First-principles data

At the r²SCAN+rVV10 level, LaAuGa₂ intermetallic in Cmcm shows a K0 of 92 GPa.

According to HSEsol, NaAcS₂ (sodium actinium sulfide) in I4₁/amd has an atomic volume of 27.1 Å³/atom.

According to r²SCAN+D4, LaAcMo2N6 in Cm has an atomic volume of 13.5 Å³/atom.

At the r²SCAN+rVV10 level, NdIn₄Te₅ (neodymium indium telluride) in R3̄m shows a ρ of 6.43 g/cc, an energy above the convex hull of competing phases of 73 meV atom⁻¹ and an electronic DOS g(EF) of 0.45 per eV per atom.

According to r²SCAN+rVV10, Tl₂ZnBr₄ (thallium zinc bromide) in P2₁2₁2₁ has a calculated direct band gap of 4.02 eV.

According to r²SCAN0, ordered K₀.₅Na₀.₅F in P4/nmm has an atomic volume of 16.6 Å³/atom.

At the r²SCAN+rVV10 level, Tl₃VO₄ (thallium vanadium oxide) in I4̄2m shows a calculated electronic band gap of 1.25 eV.

According to r²SCAN+U, LiMnCrF₆ (lithium manganese chromium fluoride) in P4₂nm has an E_form of -3.07 eV atom⁻¹.

According to r²SCAN+U, NaLa₂FeO₆ (sodium lanthanum iron oxide) in R3̄ has a largest atomic magnetic moment of 2.68 Bohr magnetons, a magnetisation μ0M of 0.00 T and a magnetic energy difference ΔE = E_other − EFM (lowest-energy other order) of -4 meV per magnetic atom.

According to the Bethe-Salpeter equation (on r²SCAN's bands), ordered SrSe₀.₅S₀.₅ in R3̄m has an Eb^BSE (lowest singlet exciton) of 0.302 eV, an energy separation from S1 to the first bright excitonic state of 9 meV, an energy difference ΔE between the first non-dark singlet state and the lowest singlet state of 9 meV, a total oscillator strength of the first bright excitonic transition of 1.29 per nm³ and an oscillator strength of the first bright exciton along its strongest polarization direction of 1.9 per nm³.

According to r2SCAN, FeCo₂Ge₆ (iron cobalt germanide) in P3̄m1 has a largest atomic magnetic moment of 2.20 Bohr magnetons, a magnetisation μ0M of 0.00 T, an absolute spin polarisation at the Fermi level of 0.0 % and a magnetic energy difference ΔE = E_other − EFM (lowest-energy other order) of -28.8 meV per magnetic atom.

At the r2SCAN level, Li₄BeN₂ (lithium beryllium nitride) in R3̄m shows a shear modulus of 51 GPa and an elastic modulus (E) of 124 GPa.

At the r2SCAN level, ScIr₂Si₂ (scandium iridium silicide) in Pbcm shows an atomic volume of 14.9 Å³/atom.

According to r²SCAN+U, CoF3 in I4/mcm has a largest atomic magnetic moment of 3.09 Bohr magnetons, a magnetisation μ0M of 0.00 T and a magnetic energy difference ΔE = E_other − EFM (lowest-energy other order) of -212.3 meV per magnetic atom. Experimentally, CoF3 (rhombohedral VF3 type, R-3c) has an ordered moment of 4.4 μB (for Co, neutron diffraction).

According to PBE, ZnIn₂S₄ (zinc indium sulfide) in Cmmm has a ρ of 4.62 g/cc, an energy above the convex hull of competing phases of 224 meV atom⁻¹, an atomization energy per atom of 2.98 eV atom⁻¹ and an electronic DOS g(EF) of 0.44 per eV per atom. When ZnIn2S4 ((III)a layered polytype, R3m) is measured, the density is 4.38 g/cm³.

According to r2SCAN, ordered VSe₀.₂₅S₀.₇₅ in Pmm2 has a ρ of 4.81 g/cc, an energy above the convex hull of competing phases of 13 meV atom⁻¹ and an atomization energy per atom of 5.00 eV atom⁻¹.

At the PBE level, Zr₄C₃S in P6₃/mmc shows a shear modulus of 130 GPa and an elastic modulus (E) of 317 GPa.

According to DD-r²SCANH with spin-orbit coupling, CdBiO₂Cl in Cmcm has a minimum direct energy gap less the fundamental gap with the dielectric-dependent hybrid DD-r²SCANH of 0.10 eV.

According to PBEsol+U+V, CoFeSiO4 in Imma (element: Fe) has an average linear-response Hubbard U of 6.99 eV, an average metal–ligand intersite Hubbard V from linear response of 0.76 eV and a d-state share of the valence band edge calculated with PBEsol+U+V of 16 %.

According to PBE, Ta₅In intermetallic in P4/mmm has a shear modulus of 63 GPa and an elastic modulus (E) of 168 GPa.

According to PBE, double perovskite Ba₂AgIO₆ has a ρ of 6.44 g/cc, an energy above the convex hull of competing phases of 16 meV atom⁻¹ and an atomization energy per atom of 4.07 eV atom⁻¹.

According to r2SCAN, BaLa₂ThO₆ (barium lanthanum thorium oxide) in P3̄m1 has a ρ of 7.30 g/cc, an energy above the convex hull of competing phases of 14 meV atom⁻¹ and an atomization energy per atom of 6.94 eV atom⁻¹.

According to r²SCAN+U, Ni₂TiO₄ (nickel titanium oxide) in I4/mmm has a largest atomic magnetic moment of 1.64 Bohr magnetons, a magnetisation μ0M of 0.00 T and a magnetic energy difference ΔE = E_other − EFM (lowest-energy other order) of -107 meV per magnetic atom.

At the r2SCAN level, LuHfNi₄ intermetallic in F4̄3m shows an atomic volume of 13.9 Å³/atom.

According to r2SCAN, SrLaGaO4 in I4mm has an E_form of -2.99 eV atom⁻¹.

At the r2SCAN level, Co₁₀Ge₃O₁₆ in R3̄m shows an E_form of -1.35 eV atom⁻¹.

According to r²SCAN+rVV10, ordered Hf₀.₅Zr₀.₅AsBr in Pmm2 has a ρ of 6.08 g/cc, an energy above the convex hull of competing phases of 112 meV atom⁻¹ and an atomization energy per atom of 4.84 eV atom⁻¹.

According to r2SCAN, Pd₄SbTe₇ in P3m1 has a net magnetic moment μ of 0.00 μB per atom.

According to r2SCAN, B20 CoGe in P213 has an average energy of the filled Co d states of -1.83 eV.

According to HSE06, CsHSO₄ in P1̄ has a calculated electronic band gap of 7.42 eV.

According to r²SCAN+rVV10, Sc2Cl3 in C2/m has an atomic volume of 22.2 Å³/atom.

According to r2SCAN, ordered CaGe₀.₅Si₀.₅N₂ in Pbca has an E_form of -1.12 eV atom⁻¹.